AlN with 41.7% cation-site Sc doping in the layered-hexagonal (h-BN-type) phase, layers held planar (epitaxially strained to the (0001) plane of the wurtzite phase at 0% biaxial strain, single Al28Sc20N48 SQS) was studied in r2SCAN+rVV10, where its effective number of nearest neighbors of Al equals 3.7, its average first-shell bond length of Al equals 1.880 angstrom, its effective number of nearest neighbors of Sc equals 4.4, its average first-shell bond length of Sc equals 2.052 angstrom, its effective number of nearest neighbors of N equals 3.8 and its average first-shell bond length of N equals 1.940 angstrom.

polar Pca2₁ ZrO2 containing Al on 6.25% of cation sites together with compensating O-site vacancies on 1.56% of O sites ((111) epitaxial film, 0% biaxial strain, alloy modeled by one Zr30Al2O63 SQS) was studied in r2SCAN+rVV10, where its effective number of nearest neighbors of Al equals 4.9, its average first-shell bond length of Al equals 1.891 angstrom, its effective number of nearest neighbors of Zr equals 6.5, its average first-shell bond length of Zr equals 2.136 angstrom, its effective number of nearest neighbors of O equals 3.2 and its average first-shell bond length of O equals 2.117 angstrom.

Within r2SCAN+rVV10, Ca/V co-doped zinc-blende AlN (33.3% Ca and 16.7% V, as fractions of cation sites) (σ = 0, single SQS configuration, Al24Ca16V8N48) is found to have an effective number of nearest neighbors of Al of 3.8, an average first-shell bond length of Al of 1.906 angstrom, an effective number of nearest neighbors of V of 3.6, an average first-shell bond length of V of 1.806 angstrom, an effective number of nearest neighbors of Ca of 3.9 and an average first-shell bond length of Ca of 2.297 angstrom.

Within r2SCAN+rVV10, wurtzite Al0.67Sc0.33N with Ca on 4.17% of the cation sites and O on 4.17% of the anion sites (stress-free, one quasi-random Al30Sc16Ca2N46O2 cell) is found to have an effective number of nearest neighbors of Al of 4.0, an average first-shell bond length of Al of 1.908 angstrom, an effective number of nearest neighbors of Sc of 4.0, an average first-shell bond length of Sc of 2.079 angstrom, an effective number of nearest neighbors of Ca of 4.1 and an average first-shell bond length of Ca of 2.258 angstrom.

Within r2SCAN+rVV10, NaCl-type AlN with 16.7% Ca and 16.7% Zr substitution on the cation sublattice (σ = 0, single SQS configuration, Al32Ca8Zr8N48) is found to have an effective number of nearest neighbors of Al of 4.9, an average first-shell bond length of Al of 2.020 angstrom, an effective number of nearest neighbors of Zr of 5.7, an average first-shell bond length of Zr of 2.192 angstrom, an effective number of nearest neighbors of Ca of 5.7 and an average first-shell bond length of Ca of 2.331 angstrom.

Within r2SCAN+rVV10, Al+Ta co-substituted ZrO2 with the tetragonal P42/nmc structure (cation-site fractions: 3.12% Al, 3.12% Ta) (σ = 0, single SQS configuration, Zr30AlTaO64) is found to have an effective number of nearest neighbors of Al of 4.0, an average first-shell bond length of Al of 1.833 angstrom, an effective number of nearest neighbors of Zr of 6.5, an average first-shell bond length of Zr of 2.147 angstrom, an effective number of nearest neighbors of Ta of 5.2 and an average first-shell bond length of Ta of 1.980 angstrom.

wurtzite AlN co-doped with Zn (8.33% of cation sites) and Zr (8.33% of cation sites) (σ = 0, single SQS configuration, Al40Zn4Zr4N48) was studied in r2SCAN+rVV10, where its effective number of nearest neighbors of Al equals 4.0, its average first-shell bond length of Al equals 1.895 angstrom, its effective number of nearest neighbors of Zn equals 3.9, its average first-shell bond length of Zn equals 2.036 angstrom, its effective number of nearest neighbors of Zr equals 4.0 and its average first-shell bond length of Zr equals 2.056 angstrom.

rock salt Al0.67Sc0.33N with Mg on 12.5% of the cation sites and compensating vacancies on 4.17% of the N sites (stress-free, one quasi-random Al26Sc16Mg6N46 cell) was studied in r2SCAN+rVV10, where its effective number of nearest neighbors of Al equals 5.4, its average first-shell bond length of Al equals 2.047 angstrom, its effective number of nearest neighbors of Sc equals 5.7, its average first-shell bond length of Sc equals 2.173 angstrom, its effective number of nearest neighbors of Mg equals 5.3 and its average first-shell bond length of Mg equals 2.153 angstrom.

w-Al0.67Sc0.33N with 2.08% of the anion sites occupied by C and 2.08% by O (σ = 0, single SQS configuration, Al32Sc16CN46O) was studied in r2SCAN+rVV10, where its effective number of nearest neighbors of Al equals 4.0, its average first-shell bond length of Al equals 1.907 angstrom, its effective number of nearest neighbors of Sc equals 4.0, its average first-shell bond length of Sc equals 2.080 angstrom, its effective number of nearest neighbors of N equals 3.8 and its average first-shell bond length of N equals 1.945 angstrom.

Within r2SCAN+rVV10, wurtzite-structure AlN with 33.3% of its cation sites occupied by Y ((0001) epitaxial film, -1% biaxial strain, alloy modeled by one Al32Y16N48 SQS) is found to have an effective number of nearest neighbors of Al of 3.9, an average first-shell bond length of Al of 1.915 angstrom, an effective number of nearest neighbors of Y of 4.0, an average first-shell bond length of Y of 2.220 angstrom, an effective number of nearest neighbors of N of 3.4 and an average first-shell bond length of N of 1.959 angstrom.

Within r2SCAN+rVV10, polar Pca2₁ Hf0.5Zr0.5O2 containing Al on 6.25% of cation sites together with compensating O-site vacancies on 1.56% of O sites ((111) epitaxial film, +1% biaxial strain, alloy modeled by one Hf15Zr15Al2O63 SQS) is found to have an effective number of nearest neighbors of Al of 5.1, an average first-shell bond length of Al of 1.913 angstrom, an effective number of nearest neighbors of Hf of 6.5, an average first-shell bond length of Hf of 2.128 angstrom, an effective number of nearest neighbors of Zr of 6.5 and an average first-shell bond length of Zr of 2.138 angstrom.

Within r2SCAN+rVV10, wurtzite AlN with Mg on 4.17% of the cation sites and Si on 4.17% of the cation sites (stress-free, one quasi-random Al44Mg2Si2N48 cell) is found to have an effective number of nearest neighbors of Al of 4.0, an average first-shell bond length of Al of 1.888 angstrom, an effective number of nearest neighbors of Mg of 4.0, an average first-shell bond length of Mg of 2.028 angstrom, an effective number of nearest neighbors of Si of 4.0 and an average first-shell bond length of Si of 1.774 angstrom.

Within r2SCAN+rVV10, wurtzite AlN co-doped with Zn (4.17% of cation sites) and Sn (4.17% of cation sites) (σ = 0, single SQS configuration, Al44Zn2Sn2N48) is found to have an effective number of nearest neighbors of Al of 4.0, an average first-shell bond length of Al of 1.891 angstrom, an effective number of nearest neighbors of Zn of 4.0, an average first-shell bond length of Zn of 2.024 angstrom, an effective number of nearest neighbors of Sn of 4.0 and an average first-shell bond length of Sn of 2.038 angstrom.

Within r2SCAN+rVV10, P42/nmc-phase HfO2 whose cation sites are 6.25% Al and whose O sites are 1.56% vacant, the vacancies compensating the dopant (ε_xx = ε_yy = -2% referred to the polar phase's (111) plane, this phase's own lowest-energy orientation, one SQS realization, Hf30Al2O63) (remark: the tetragonal cell is distorted, and is tetragonal only on average) is found to have an effective number of nearest neighbors of Al of 4.0, an average first-shell bond length of Al of 1.787 angstrom, an effective number of nearest neighbors of Hf of 6.5, an average first-shell bond length of Hf of 2.118 angstrom, an effective number of nearest neighbors of O of 3.2 and an average first-shell bond length of O of 2.092 angstrom.

Within r2SCAN+rVV10, wurtzite AlN with B on 16.7% of the cation sites ((0001) film at +3% biaxial strain, one quasi-random Al40B8N48 cell) is found to have an effective number of nearest neighbors of Al of 4.0, an average first-shell bond length of Al of 1.902 angstrom, an effective number of nearest neighbors of B of 3.5, an average first-shell bond length of B of 1.609 angstrom, an effective number of nearest neighbors of N of 3.4 and an average first-shell bond length of N of 1.807 angstrom.

wurtzite AlN co-doped with Zn (16.7% of cation sites) and Zr (16.7% of cation sites) ((0001) epitaxial film, +3% biaxial strain, alloy modeled by one Al32Zn8Zr8N48 SQS) was studied in r2SCAN+rVV10, where its effective number of nearest neighbors of Al equals 3.9, its average first-shell bond length of Al equals 1.922 angstrom, its effective number of nearest neighbors of Zn equals 3.9, its average first-shell bond length of Zn equals 2.066 angstrom, its effective number of nearest neighbors of Zr equals 4.1 and its average first-shell bond length of Zr equals 2.092 angstrom.

Si-doped rocksalt Al0.67Sc0.33N with Si on 18.8% of cation sites and charge-compensating cation vacancies on 6.25% (σ = 0, single SQS configuration, Al20Sc16Si9N48) was studied in r2SCAN+rVV10, where its effective number of nearest neighbors of Al equals 5.6, its average first-shell bond length of Al equals 2.042 angstrom, its effective number of nearest neighbors of Sc equals 5.6, its average first-shell bond length of Sc equals 2.166 angstrom, its effective number of nearest neighbors of Si equals 4.4 and its average first-shell bond length of Si equals 1.846 angstrom.

Within r2SCAN+rVV10, layered hexagonal (held flat) Al0.67Sc0.33N with Be on 18.8% of the cation sites and compensating vacancies on 6.25% of the N sites (stress-free, one quasi-random Al23Sc16Be9N45 cell) is found to have an effective number of nearest neighbors of Al of 4.3, an average first-shell bond length of Al of 1.945 angstrom, an effective number of nearest neighbors of Sc of 4.6, an average first-shell bond length of Sc of 2.102 angstrom, an effective number of nearest neighbors of Be of 2.8 and an average first-shell bond length of Be of 1.757 angstrom.

Within r2SCAN+rVV10, wurtzite AlN co-doped with Zn (25% of cation sites) and Ta (12.5% of cation sites) (σ = 0, single SQS configuration, Al30Zn12Ta6N48) is found to have an effective number of nearest neighbors of Al of 3.9, an average first-shell bond length of Al of 1.892 angstrom, an effective number of nearest neighbors of Ta of 3.9, an average first-shell bond length of Ta of 1.947 angstrom, an effective number of nearest neighbors of Zn of 3.8 and an average first-shell bond length of Zn of 2.016 angstrom.

layered hexagonal (held flat) AlN with Ca on 4.17% of the cation sites and Ta on 2.08% of the cation sites (stress-free, one quasi-random Al45Ca2TaN48 cell) was studied in r2SCAN+rVV10, where its effective number of nearest neighbors of Al equals 4.6, its average first-shell bond length of Al equals 1.952 angstrom, its effective number of nearest neighbors of Ca equals 5.0, its average first-shell bond length of Ca equals 2.202 angstrom, its effective number of nearest neighbors of Ta equals 4.8 and its average first-shell bond length of Ta equals 1.993 angstrom.

layered hexagonal (held flat) AlN with Gd on 41.7% of the cation sites (stress-free, one quasi-random Al28Gd20N48 cell) was studied in r2SCAN+rVV10, where its effective number of nearest neighbors of Al equals 3.8, its average first-shell bond length of Al equals 1.950 angstrom, its effective number of nearest neighbors of Gd equals 4.5, its average first-shell bond length of Gd equals 2.298 angstrom, its effective number of nearest neighbors of N equals 3.3 and its average first-shell bond length of N equals 2.019 angstrom.

Within r2SCAN+rVV10, wurtzite AlN co-doped with Mg (8.33% of cation sites) and Ti (8.33% of cation sites) (σ = 0, single SQS configuration, Al40Mg4Ti4N48) is found to have an effective number of nearest neighbors of Al of 4.0, an average first-shell bond length of Al of 1.891 angstrom, an effective number of nearest neighbors of Mg of 4.0, an average first-shell bond length of Mg of 2.043 angstrom, an effective number of nearest neighbors of Ti of 3.9 and an average first-shell bond length of Ti of 1.923 angstrom.

sphalerite-type AlN with 12.5% Be occupancy of the cation sites and a compensating vacancy fraction of 4.17% on the N sites (σ = 0, single SQS configuration, Al42Be6N46) was studied in r2SCAN+rVV10, where its effective number of nearest neighbors of Al equals 3.9, its average first-shell bond length of Al equals 1.881 angstrom, its effective number of nearest neighbors of Be equals 3.3, its average first-shell bond length of Be equals 1.737 angstrom, its effective number of nearest neighbors of N equals 3.9 and its average first-shell bond length of N equals 1.860 angstrom.

Within r2SCAN+rVV10, wurtzite AlN co-doped with Ca (8.33% of cation sites) and Si (8.33% of cation sites) ((0001) epitaxial film, +1% biaxial strain, alloy modeled by one Al40Ca4Si4N48 SQS) is found to have an effective number of nearest neighbors of Al of 3.9, an average first-shell bond length of Al of 1.900 angstrom, an effective number of nearest neighbors of Ca of 4.0, an average first-shell bond length of Ca of 2.231 angstrom, an effective number of nearest neighbors of Si of 3.9 and an average first-shell bond length of Si of 1.792 angstrom.

Within r2SCAN+rVV10, rock salt AlN with Sr on 4.17% of the cation sites and Sn on 4.17% of the cation sites (stress-free, one quasi-random Al44Sr2Sn2N48 cell) is found to have an effective number of nearest neighbors of Al of 5.8, an average first-shell bond length of Al of 2.036 angstrom, an effective number of nearest neighbors of Sn of 6.0, an average first-shell bond length of Sn of 2.135 angstrom, an effective number of nearest neighbors of Sr of 6.0 and an average first-shell bond length of Sr of 2.310 angstrom.

Within r2SCAN+rVV10, column-ordered wurtzite AlN with dopants occupying complete c-axis columns (Mg on 25% and Zr on 25% of all cation sites) (σ = 0, Al24Mg12Zr12N48 supercell) is found to have an effective number of nearest neighbors of Al of 4.0, an average first-shell bond length of Al of 1.904 angstrom, an effective number of nearest neighbors of Mg of 3.9, an average first-shell bond length of Mg of 2.086 angstrom, an effective number of nearest neighbors of Zr of 4.2 and an average first-shell bond length of Zr of 2.093 angstrom.

Within r2SCAN+rVV10, rock salt AlN with B on 8.33% of the cation sites (stress-free, one quasi-random Al44B4N48 cell) is found to have an effective number of nearest neighbors of Al of 5.7, an average first-shell bond length of Al of 2.010 angstrom, an effective number of nearest neighbors of B of 3.0, an average first-shell bond length of B of 1.494 angstrom, an effective number of nearest neighbors of N of 4.6 and an average first-shell bond length of N of 1.889 angstrom.

wurtzite-structure Al0.75Sc0.25N with 4.17% of its cation sites occupied by B (σ = 0, single SQS configuration, Al34Sc12B2N48) was studied in r2SCAN+rVV10, where its effective number of nearest neighbors of Al equals 4.0, its average first-shell bond length of Al equals 1.899 angstrom, its effective number of nearest neighbors of Sc equals 4.0, its average first-shell bond length of Sc equals 2.069 angstrom, its effective number of nearest neighbors of B equals 3.8 and its average first-shell bond length of B equals 1.672 angstrom.

wurtzite AlN co-doped with Li (12.5% of cation sites) and V (12.5% of cation sites) (σ = 0, single SQS configuration, Al36Li6V6N48) was studied in r2SCAN+rVV10, where its effective number of nearest neighbors of Al equals 3.9, its average first-shell bond length of Al equals 1.881 angstrom, its effective number of nearest neighbors of V equals 3.8, its average first-shell bond length of V equals 1.836 angstrom, its effective number of nearest neighbors of Li equals 3.7 and its average first-shell bond length of Li equals 2.021 angstrom.

layered hexagonal (held flat) Al0.75Sc0.25N with P on 8.33% of the anion sites (σ = 0, single SQS configuration, Al36Sc12P4N44) was studied in r2SCAN+rVV10, where its effective number of nearest neighbors of Al equals 4.0, its average first-shell bond length of Al equals 1.955 angstrom, its effective number of nearest neighbors of Sc equals 4.5, its average first-shell bond length of Sc equals 2.135 angstrom, its effective number of nearest neighbors of N equals 4.1 and its average first-shell bond length of N equals 1.982 angstrom.

Within r2SCAN+rVV10, w-AlN with 33.3% Sc on the cation sublattice, ordered as complete columns parallel to c (σ = 0, Al32Sc16N48 supercell) is found to have an effective number of nearest neighbors of Al of 4.0, an average first-shell bond length of Al of 1.904 angstrom, an effective number of nearest neighbors of Sc of 4.0, an average first-shell bond length of Sc of 2.077 angstrom, an effective number of nearest neighbors of N of 3.8 and an average first-shell bond length of N of 1.944 angstrom.

Within r2SCAN+rVV10, Al0.67Sc0.33N with 16.7% cation-site La doping in the layered-hexagonal (h-BN-type) phase, layers held planar (epitaxially strained to the (0001) plane of the wurtzite phase at -1% biaxial strain, single Al24Sc16La8N48 SQS) is found to have an effective number of nearest neighbors of Al of 3.5, an average first-shell bond length of Al of 1.869 angstrom, an effective number of nearest neighbors of Sc of 4.1, an average first-shell bond length of Sc of 2.084 angstrom, an effective number of nearest neighbors of La of 3.9 and an average first-shell bond length of La of 2.328 angstrom.